HSE06 on r2SCAN geometries gives an O atom (bonded to 1 In, 1 Ga and 1 Zn; 3.97 Å from the defect) at an O vacancy holding one H (charge +1; as H on metal; the missing O was bonded to 2 In and 1 Zn; nearest metals Zn at 2.1 Å, In at 2.1 Å, In at 2.1 Å, Ga at 3.0 Å and Zn at 3.5 Å) in amorphous InGaZnO4 quenched at 3 K/ps (remark: such values missed their lab check; a learned potential made the glass) a quadrupole coupling C_Q of ¹⁷O of 4.53 MHz.
HSE06 on r2SCAN geometries predicts that an O atom (bonded to 3 In; to 4 In without the defect; 1.78 Å from the defect) at an O vacancy (charge +2; the missing O was bonded to 3 In; nearest metals In at 1.9 Å, In at 2.2 Å, In at 2.6 Å, In at 3.5 Å and In at 3.7 Å) in amorphous phase of In-Ga-Zn-O with 10:1:1 cation stoichiometry (remark: such values missed their lab check; a learned potential made the glass; the structure isn't a minimum in HSE06; includes a lasting rearrangement of the glass) has a quadrupole coupling C_Q of ¹⁷O of 4.73 MHz.
HSE06 on r2SCAN geometries predicts that an O atom (bonded to 1 In and 2 Ga; to 2 In and 2 Ga without the defect; 3.02 Å from the defect) at an O vacancy holding one H (charge +1; as H on metal; the missing O was bonded to 2 In and 1 Ga; nearest metals Ga at 1.7 Å, In at 2.2 Å, In at 2.3 Å, Zn at 2.7 Å and Zn at 3.5 Å) in amorphous phase of In-Ga-Zn-O with 4:2:3 cation stoichiometry (remark: such values missed their lab check; a learned potential made the glass) has a quadrupole coupling C_Q of ¹⁷O of 6.34 MHz.
HSE06 on r2SCAN geometries gives an O atom (bonded to 4 In; 2.85 Å from the defect) at an O vacancy (charge +2; the missing O was bonded to 4 In; nearest metals In at 2.3 Å, In at 2.3 Å, In at 2.5 Å, In at 3.0 Å and In at 3.2 Å) in amorphous In-Ga oxide (In:Ga = 3:1) (remark: such values missed their lab check; a learned potential made the glass; includes a lasting rearrangement of the glass; the sign means little, as η is near 1) a quadrupole coupling C_Q of ¹⁷O of 3.24 MHz.